Calculated properties

compound; symmetry; case; theory; remark; log10 of the equilibrium pairing constant (the pairs' concentration over the product of the lone atoms', all per host atom, in dilute solution at 100 °C); log10 of the equilibrium pairing constant (the pairs' concentration over the product of the lone atoms', all per host atom, in dilute solution at 400 °C)
Cu; Fm-3m; pair of substitutional Ag and F atoms on the Cu sublattice, supercell, N_sites = 108; r2SCAN meta-GGA; "not checked against measurements; only an order of magnitude, with no vibrational entropy"; 2.8; 1.6